rev-vdW-DF2//r²SCAN+rVV10 predicts that InEt3 adsorbed on hydroxylated α-Al2O3(0001), with 15.3 bridging OH per nm² (intact molecule, surface coverage 0.73 nm^-2) (remark: not checked against measurements) has an adsorption energy, defined as E(adsorbate/surface) − E(surface) − E(free adsorbate) of -1.17 eV. HSE06-D3//r²SCAN+rVV10 predicts that the hydrogen adatom on unpassivated Si(100) with dimers buckled in a p(2×2) pattern (0.85/nm² coverage) (remark: the same calculation in r2SCAN+rVV10 missed its lab check) has an adsorption energy, defined as E(adsorbate/surface) − E(surface) − E(free adsorbate) of -3.16 eV and an adsorption energy relative to ½ H2 of -0.89 eV. rev-vdW-DF2//r²SCAN+rVV10 gives benzaldehyde adsorbed on 4H-SiC(0001), with one OH on each top Si atom (intact molecule, surface coverage 1.02 nm^-2) (remark: not checked against measurements; an idealized termination) an adsorption energy, defined as E(adsorbate/surface) − E(surface) − E(free adsorbate) of -0.52 eV. HSE06-D3//r²SCAN+rVV10 gives Ta(NMe2)5 adsorbed on bare rutile TiO2(110) (intact molecule, surface coverage 0.87 nm^-2) (remark: not checked against measurements; the gap nearly closes, so it's sensitive to the cell and method; depends on the slab's thickness) an adsorption energy, defined as E(adsorbate/surface) − E(surface) − E(free adsorbate) of -1.45 eV. r²SCAN+rVV10//rev-vdW-DF2 gives the NH3 adsorbate on Ir(111) precovered with acetylacetonate (acac) at an areal density of 3.1 nm⁻² (1.61 nm² cell, acac: acetylacetonate) (remark: the same calculation in rev-vdW-DF2 missed its lab check on clean surfaces; the layer rearranges into a higher form than its reference, and a lower one may exist; the layer has a lower arrangement that the search missed; the search may have missed a lower arrangement of the layer) an energy of adsorption (negative = exothermic) of -1.07 eV. rev-vdW-DF2 gives HI adsorbed on Si-terminated tetragonal WSi2(112) (remark: this method missed its lab check; some starts fell apart, so it may be short-lived) an energy of adsorption (negative = exothermic) of -0.34 eV. RPA+rSE@PBEsol//r²SCAN+rVV10 gives EtOH adsorbed on fluorinated monoclinic HfO2(-111), with 18.3 F per nm² (intact molecule, surface coverage 0.76 nm^-2) (remark: not checked against measurements; the surface is metastable, as it has a lower form; a bond of the surface opens) an adsorption energy, defined as E(adsorbate/surface) − E(surface) − E(free adsorbate) of -1.43 eV. r²SCAN+rVV10//rev-vdW-DF2 predicts that SiF2* on the Si-terminated hexagonal MoSi2(10-11) surface (remark: the same calculation in rev-vdW-DF2 missed its lab check) has an energy of adsorption (negative = exothermic) of -2.57 eV and a formation energy taking HF(g), SiH4(g) and H2(g) as reference states of -3.43 eV. r²SCAN+rVV10//rev-vdW-DF2 predicts that Ru(C2H5)Cp(CO)2 adsorbed on Ru(10-15) (remark: the same calculation in rev-vdW-DF2 missed its lab check) has an energy of adsorption (negative = exothermic) of -4.02 eV and a formation energy taking Ru(s), CH4(g), H2O(g) and H2(g) as the reference states of 8.52 eV. RPBE-D3//r²SCAN+rVV10 gives atomic Cl adsorbed on α-cristobalite SiO2(101) with 4.9 NH2 per nm² (coverage 0.61 per nm²) (remark: not checked against measurements; the surface is metastable, as it has a lower form) an adsorption energy, defined as E(adsorbate/surface) − E(surface) − E(free adsorbate) of -0.93 eV and an adsorption energy relative to ½ Cl2 of 0.36 eV. rev-vdW-DF2 gives 2,2,6,6-tetramethyl-3,5-heptanedione (enol) adsorbed on TiN(111), with a full layer of O in the places of the next N (intact molecule, surface coverage 0.68 nm^-2) (remark: not checked against measurements; an idealized termination; a bond of the surface opens) an adsorption energy, defined as E(adsorbate/surface) − E(surface) − E(free adsorbate) of -1.17 eV. RPBE-D3//r²SCAN+rVV10 gives H2S adsorbed on fluorinated monoclinic ZrO2(-111), with 18.0 F per nm² (coverage 0.75 per nm², intact) (remark: not checked against measurements; the surface is metastable, as it has a lower form; a bond of the surface opens) an adsorption energy, defined as E(adsorbate/surface) − E(surface) − E(free adsorbate) of -0.41 eV. rev-vdW-DF2 predicts that CH3Cl* on Rh(211) (remark: this method missed its lab check) has an energy of adsorption (negative = exothermic) of -0.86 eV and a formation energy taking CH4(g), HCl(g) and H2(g) as reference states of -0.02 eV. rev-vdW-DF2//r²SCAN+rVV10 gives atomic Cl on GaN(0001) with OH on 75% and H2O on 25% of the top Ga atoms (0.95/nm² coverage) (remark: not checked against measurements; the slab has an unscreened polarization field; the surface is metastable, as it has a lower form) an adsorption energy, defined as E(adsorbate/surface) − E(surface) − E(free adsorbate) of -0.95 eV and an adsorption energy relative to ½ Cl2 of 0.46 eV. HSE06-D3//r²SCAN+rVV10 gives atomic H adsorbed on bare tetragonal SrTiO3(001), TiO2-ended (0.83/nm² coverage) (remark: not checked against measurements; the program warned about an electronic state; a self-trapped state could be lower; the gap nearly closes, so it's sensitive to the cell and method; the real surface's reconstruction is left out) an adsorption energy, defined as E(adsorbate/surface) − E(surface) − E(free adsorbate) of -2.47 eV and an adsorption energy relative to ½ H2 of -0.20 eV. RPBE predicts that CF adsorbed on bare C54-TiSi2(001) (coverage 0.64 per nm², intact) (remark: not checked against measurements; may include a relaxation of the slab itself; the thin slab distorts; the surface is metastable, as it has a lower form; at best metastable, as a reacted form is lower in r2SCAN+rVV10) has an adsorption energy, defined as E(adsorbate/surface) − E(surface) − E(free adsorbate) of -4.62 eV.